First-principles data

We ran r2SCAN meta-GGA on cubic CsHgCl₃ and found that its B0 is 34 GPa.
When magnesium hexafluorozirconate in P4/mmm (+2.4% (001) biaxial strain) is calculated with HSE06 hybrid DFT, the calculated minimum direct band gap is 2.257 eV.
When Ba3SrMg4 in P4/mmm (+1.5% uniaxial strain along [001]) is calculated with SevenNet-l3i5 (machine-learned potential), the elastic strain energy is 0.268 meV per atom and the applied uniaxial stress (σ > 0 for tension) is 0.137 GPa.
When NbF4 in I4/mmm (+3% biaxial strain in the (001) plane) is calculated with vdW-DF3-opt1, the average volume per atom is 14 Å3/atom.
As measured, As2S3 (amorphous) has an optical gap of 2.35 eV. When arsenic trisulfide in Pnma is calculated with HSE06+D3(BJ), the calculated Eg is 1.8 eV.
When Hf₂TiVO₈ in Pmmn is calculated with HSE06 hybrid DFT, the magnetic moment per atom is 0.1 Bohr magnetons per atom.
We ran OFR2 on Mn3FePt4 in P4/mmm (remark: not the ground state) and found that its magnetic moment per atom is 2.1 Bohr magnetons per atom.
We ran DFT (PBEsol) on ZnSnS3 in R-3 and found that its static εr is 13.
We ran DFT (PBEsol) on Ti₃Co₅Al₂ in P4/mmm (remark: without LO-TO splitting) and found that its highest Γ-point phonon frequency is 383 cm^-1.
We ran BEEF-vdW on Fe₅Co₂Ni in I4/mmm (+2% (001) biaxial strain) and found that its DOS within ~0.2 eV of EF is 0.845 states/eV per atom, its spin polarisation near the Fermi level is -64.84 % and its highest spin moment of any atom is 2.741 μB.
When PtCoGa in C2/m is calculated with DFT (PBEsol), the unit-cell parameter a is 8.160 angstrom, the b lattice parameter is 3.781 angstrom, the c-axis lattice parameter is 5.224 angstrom, the ρ is 13.70 g/cm³, the mean nearest-neighbour distance is 2.560 angstrom and the β angle of the conventional unit cell is 103.1 degrees.
When MnFeSe2 in P-4m2 is calculated with DFT-LDA, the DOS within ~0.2 eV of EF is 0.867 states/eV per atom, the Fermi-surface average of vF is 2.157 10⁵ m/s, the spin polarisation near the Fermi level is -30.36 % and the highest spin moment of any atom is 1.190 μB.
When Mg₃MoN₄ in Pmn2₁ (under biaxial strain of +1.5% in the (010) plane, other dimensions fixed) is calculated with HSE06 hybrid DFT (remark: doubtful), the CBM effective mass is 2.42 mₑ.
When Pd₂NiSi₄ in R3̄m is calculated with r2SCAN meta-GGA, the E_f is -0.3 eV per atom.
We ran PET-OMat-S (machine-learned potential) on Ir₅Si₃ in Cmmm and found that its E_f is -0.4 eV per atom.
When Ni₃AuSn₂ in P3m1 is calculated with MACE-MPA-0 (machine-learned potential), the average volume per atom is 17 Å3/atom.
We ran r2SCAN meta-GGA on Sn₂TiO₄ in P4₂/mbc (+3% [110] uniaxial strain, lateral dimensions fixed) and found that its CBM effective mass is 1.26 mₑ.
We ran SOGGA on CaAuLi₃ in I4mm and found that its DOS within ~0.2 eV of EF is 0.515 states/eV per atom.
We ran HSE06 hybrid DFT on CrRu₂Ni₉ in P4/mmm and found that its magnetic moment per atom is 1.4 Bohr magnetons per atom.
When EuNiGa₆ in P4/mmm is calculated with DFT (PBEsol), the lowest ω_opt(Γ) (< 0 if imaginary) is 61.24 cm^-1.
We ran CHGNet 0.3.0 (machine-learned potential) on TaZrTi₂O₈ in P422 and found that its average volume per atom is 11 Å3/atom.
In the lab, unstrained FePd3 (Cu3Au type, Pm-3m) shows a saturation moment per atom of 1.1 μB (polycrystal, atomically ordered, extrapolated to 0 K, magnetisation). We ran PBEsol+SOC on L12 FePd3 in Pm-3m (-1.6% uniaxial strain along [110]) and found that its magnetic moment per atom is 1.1 Bohr magnetons per atom.
We ran PET-MAD-S 1.6 (machine-learned potential) on Cd2SnSe3S in Cm (+3.6% uniaxial strain along [001]) and found that its average volume per atom is 29 Å3/atom.
We ran r2SCAN meta-GGA on Pb₅Sn₂Se₂Te₅ in R3m and found that its E_f is -0.5 eV per atom.